Compound & Space group & Method & Result \\
\hline
(111) tetragonal Sn2AgEr surface & P4/mmm & r2SCAN+rVV10 & work function 4.13 eV \\
tetragonal ZnBe15Si16As32 & I-4 & r2SCANh & density 4.16 g/cm³; energy above competing phases 3 meV/atom \\